Computed values

When As for Si in the film (site 7, with 6 Ti and 2 Si as neighbours) at a contact of amorphous Ti0.50Si0.50 on Si, sample 14 is calculated with PET-MAD (a learned potential, unrelaxed), the segregation energy relative to the bulk is -0.182 eV.
When the Ge diffusion hop along (NH)_O–Si⁴⁺–O in Si(001)/SiO2 interface model A (around site 28, ∠Si–O–Si = 148° and 148°) is calculated with PET-MAD (a learned potential), the E_final − E_initial for the jump is -0.842 eV and the migration barrier is 0.345 eV.
We ran r²SCAN (VASP, relaxed) on P in a void of the film (site 3, with 4 Ti and 4 Si as neighbours) at a contact of amorphous Ti0.50Si0.50 on Si, sample 17 and found that its segregation energy relative to the bulk is -0.717 eV, its change in electron barrier height (ΔΦ_B,n) is 0.0114 eV and its ΔV (doped − undoped) is 11.6 Å3.
When O2 on an initially clean molybdenum (110) face is calculated with r²SCAN (VASP), the energy barrier for O2 dissociation is 0.00 eV, the energy change on dissociative chemisorption of O2 is -8.45 eV and the electron work function prior to the arrival of O2 is 4.74 eV.
When a Σ5(310) grain boundary in W with H in hole 1 is calculated with LDA (SIESTA, unrelaxed, basis: double-ζ polarised), the specific resistance is 0.9981 fΩ m².
We ran PET-MAD (a learned potential) on Be hopping along Si¹⁺-O-Si⁴⁺ at a Si(110)/SiO2 interface, model C (across 10: Si-O-Si 135°) at +3.0% strain and found that its E_f (relative to the atom in c-Si) is -0.359 eV and its migration barrier is 1.21 eV.
When oxygen on +7%-strained Ru_ML/Ir(111) is calculated with BEEF-vdW (Quantum ESPRESSO), the O chemisorption energy at 1/4 ML is -2.97 eV, the differential O adsorption energy from 1/4 to 1/2 ML is -2.30 eV, the work function change at 1/4 ML is 0.26 eV and the perpendicular O–substrate stretch at θ = 1/4 ML is 395 cm⁻¹.
When a Σ5(210) grain boundary in Cu, second form, with its tight atom taken out, in a 2-fold cell is calculated with PET-MAD (a learned potential), the grain boundary segregation energy per defect is -1.21 eV, the GB energy is 1.05 J m-2 and the excess volume per unit area is 0.315 Å.
When As migration along the Si⁰–Si²⁺–O path at the Si(001)/SiO2 interface under -1.2% strain (model A, entry 4, Si–Si distance 2.37 Å, Si–O–Si angle 126°) is calculated with PET-MAD (a learned potential), the E_f (relative to the atom in c-Si) is 2.77 eV and the E_final − E_initial for the jump is 0.916 eV.
We ran r2SCAN on Al for Si in plane 3 (site 4, with 4 Si as neighbours) at a contact of amorphous Ti0.33Si0.67 on Si, sample 2 and found that its ΔV (doped − undoped) is -1.05 Å3, its residual energy following removal of the dopant impurity is 0.00014 eV and its absolute residual ΔV after dopant removal is 0.43 Å3.
We ran a tunnelling model on r²SCAN (VASP, relaxed) on S for Ge in the film (site 8, with 9 Ti as neighbours) at a contact of amorphous Ti0.62(Si,Ge)0.38 on Si0.5Ge0.5, sample 3 and found that its log10(contact resistivity in ohm-cm²) is -8.97.
We ran r²SCAN (our DFT code, relaxing) on a Σ3(111) grain boundary in W with B in hole 1, in a 2-fold cell and found that its grain boundary segregation energy per defect is -3.18 eV, its GB energy is 1.16 J m-2 and its excess volume per unit area is 0.447 Å.
We ran PET-MAD (a learned potential) on the Sb diffusion hop along the Pb–O–Si⁴⁺ path with Pb on one Si⁴⁺ site in a-SiO2 (model A, across 1, ∠Si–O–Si = 119°) and found that its E_f (relative to the atom in c-Si) is 0.936 eV and its E_final − E_initial for the jump is -0.107 eV.
When the Ru grain boundary on (10-11) with its tightly packed Ru atom replaced by S is calculated with r2SCAN, the grain boundary segregation energy per defect is -1.32 eV, the GB energy is -1.04 J m-2, the excess volume per unit area is 0.892 Å and the specific resistance is 0.8739 fΩ m².
We ran PET-MAD (a learned potential) on a Σ3(111) grain boundary in Ir with Cl in hole 1 and found that its grain boundary segregation energy per defect is -2.56 eV and its excess volume per unit area is 2.42 Å.
When F hopping along O-Si⁴⁺-O in amorphous SiO2, model E (around 37: Si-O-Si 121° and 139°) with charge -1 is calculated with r²SCAN (VASP, on a learned potential's structure), the E_f (relative to the atom in c-Si and the same-charge host) is -4.73 eV and the E_final − E_initial for the jump is 0.603 eV.
We ran a tunnelling model on r²SCAN (VASP, relaxed, spin orbit: False) on a substitutional indium impurity at the amorphous-Ti0.50Si0.50-on-Si contact (sample 3, atomic plane 1, Si site 1, first shell of 4 Ti and 3 Si) and found that its log10(contact resistivity in ohm-cm²) is -8.60.
When Ga hopping along O-Sc(for Si⁴⁺)-O at a Si(110)/SiO2 interface, model C (around 24: Si-O-Si 140° and 161°) is calculated with PET-MAD (a learned potential), the E_final − E_initial for the jump is -0.194 eV and the migration barrier is 0.82 eV.
We ran r²SCAN (VASP, free layers: 2, layers: 4) on O/Fe(110) at -3.5% strain and found that its O chemisorption energy at 1/4 ML is -3.62 eV, its differential O adsorption energy from 1/4 to 1/2 ML is -1.96 eV, its differential adsorption energy of oxygen on going from 1/2 to 1 monolayer is -1.18 eV and its perpendicular O–substrate stretch at θ = 1/4 ML is 476 cm⁻¹.
When the insertion of InCl into H3Si-OH is calculated with CCSD(T) (Psi4, jul-cc-pV(D+d)Z), the binding energy of the pre-reaction complex is 38.51 kJ mol⁻¹, the barrier to insertion is 166.60 kJ mol⁻¹ and the reaction energy ΔE is 85.66 kJ mol⁻¹.
When the In-doped a-Pt0.50Si0.50/Si contact (sample 3, dopant on Si site 1 in plane 2, with 4 Si neighbors) is calculated with r²SCAN (VASP, relaxed, spin orbit: False), the segregation energy relative to the bulk is -0.312 eV, the change in electron barrier height (ΔΦ_B,n) is -0.00497 eV and the ΔV (doped − undoped) is 4.11 Å3.
We ran r²SCAN (CP2K, on a learned potential's structure, mesh ang: 28, transmission mesh ang: 130) on a Σ5(310) grain boundary in Mo with O in hole 1 and C in hole 3 and C for its tight atom and found that its specific resistance is 2.434 fΩ m².
We ran PET-MAD (a learned potential) on a Ru (21-30) grain boundary with co-segregated C (interstitial position 1) and O (interstitial position 2) and found that its grain boundary segregation energy per defect is -1.14 eV, its GB energy is 0.311 J m-2 and its excess volume per unit area is 0.471 Å.
When sample 4 of Si0.5Ge0.5 contacted by amorphous Ti0.50(Si,Ge)0.50 with the Si atom at site 1 of plane 4 (adjacent to 1 Ge and 3 Si) replaced by Sb is calculated with r²SCAN (VASP, relaxed), the segregation energy relative to the bulk is -0.441 eV, the change in electron barrier height (ΔΦ_B,n) is -0.448 eV and the ΔV (doped − undoped) is 15.2 Å3.
When the C impurity occupying Si site 13 in the amorphous Ti0.33Si0.67 contact film on Si (sample 4, neighbouring atoms: 5 Ti and 4 Si) is calculated with r²SCAN (VASP, relaxed), the segregation energy relative to the bulk is 0.423 eV, the change in electron barrier height (ΔΦ_B,n) is -0.109 eV and the ΔV (doped − undoped) is -5.23 Å3.
We ran PET-MAD (a learned potential, unrelaxed) on the As dopant occupying Si site 2 in the film of an a-Ti0.33(Si,Ge)0.67-on-Si0.5Ge0.5 contact (coordination 2 Ti + 3 Ge + 1 Si, sample 3) and found that its segregation energy relative to the bulk is -0.363 eV.
We ran PET-MAD (a learned potential) on a Σ19(331) grain boundary in Cu with substitutional Si at the tight site and found that its grain boundary segregation energy per defect is 0.256 eV, its GB energy is 1.21 J m-2 and its excess volume per unit area is 1.13 Å.
When the S-doped Cu Σ17(410) grain boundary (spacious substitutional site) is calculated with PET-MAD (a learned potential), the grain boundary segregation energy per defect is -0.649 eV, the GB energy is 0.562 J m-2 and the excess volume per unit area is 0.907 Å.
We ran a tunnelling model on r²SCAN (VASP, relaxed) on the Ga impurity occupying Si site 8 in the amorphous Ti0.50Si0.50 contact film on Si (sample 23, neighbouring atoms: 7 Ti and 2 Si) and found that its log10(contact resistivity in ohm-cm²) is -8.89.
We ran HSE06+SOC on a substitutional selenium impurity at the amorphous-Ti0.50Si0.50-on-Si contact (sample 23, atomic plane 2, Si site 4, first shell of 2 Ti and 3 Si) and found that its segregation energy relative to the bulk is -1.93 eV and its change in electron barrier height (ΔΦ_B,n) is -0.239 eV.
When O on Sc(0001) is calculated with the mean of r²SCAN and BEEF-vdW, the O chemisorption energy at 1/4 ML is -6.50 eV, the differential O adsorption energy from 1/4 to 1/2 ML is -6.46 eV, the differential adsorption energy of oxygen on going from 1/2 to 1 monolayer is -6.43 eV, the work function change at 1/4 ML is 0.05 eV, the perpendicular O–substrate stretch at θ = 1/4 ML is 283 cm⁻¹ and the energy cost of switching the first and second atomic layers with O on the surface is 0.00 eV atom⁻¹.
We ran r²SCAN (our DFT code, on a learned potential's structure, coarse mesh) on a (10-11) grain boundary in Ru with C in hole 1 and found that its grain boundary segregation energy per defect is -0.525 eV.